Formula & Symmetry & System & Theory & Result & observed \\
\hline
Si: the Si(001) surface with 1 C, 2 O and 3 H added, structure a568bb & - & - & PBEsol & energy difference ΔE with respect to the starting configuration 0.78 eV & - \\
trigonal CsCe$_2$As$_3$(01-12) surface & P-3m1, no. 164 & - & r2SCAN+rVV10 & surface energy γ 0.7 J/m² & - \\
tetragonal CuKrBr(001) surface & P4/nmm, no. 129 & differently terminated & r2SCAN+D4 & surface energy γ 0.1 J/m² & - \\
GaAs:Zn ([Zn] = 10^16.8 cm⁻³, growth temperature 620 °C, anion share 0.5) & - & - & r2SCAN & decimal logarithm of the hole number density per cubic centimetre 16.79; log10 dopant solubility [cm^-3] 20.37; supersaturation of the dopant -1.22 eV & - \\
orthorhombic Ca$_2$BiVO$_6$ & Cmc2$_1$, no. 36 & - & r2SCAN & formation enthalpy -2.7 eV atom⁻¹ & - \\
cubic ZnPo(100) surface & F-43m, no. 216 & - & r2SCAN+rVV10 & surface energy γ 0.4 J/m² & - \\
orthorhombic LaIr$_2$B$_2$ & Fddd, no. 70 & - & PBE & formation enthalpy -0.7 eV atom⁻¹ & - \\
β-HfNCl & - & - & rev-vdW-DF2 & calculated bandgap 2.1 eV & band gap = 3.5 eV (β, indirect, approximate) \\
tetragonal TlCuF$_3$ & I4/mcm, no. 140 & - & r2SCAN & calculated minimum direct energy gap 1.68 eV & - \\
orthorhombic WFeP & Pnma, no. 62 & - & r2SCAN & ρ 12.61 g/cc; signed distance to the hull of all other phases (positive above) 25 meV/atom; energy of cohesion 5.62 eV atom⁻¹; DOS at the Fermi level 0.59 per eV per atom & - \\
hexagonal LaThN$_2$ & P6$_3$/mmc, no. 194 & - & r2SCAN & volume 18 Å3/atom & - \\
lithium-doped ZnSe with a dopant concentration of 10^16 cm⁻³, annealed at 500 °C after growth at 825 °C, an anion share of 1 and a hydrogen partial pressure of 10^−1 bar & - & - & r2SCAN & decimal logarithm of the hole number density per cubic centimetre 17.55; log10 dopant solubility [cm^-3] 20.22; supersaturation of the dopant -1.34 eV & - \\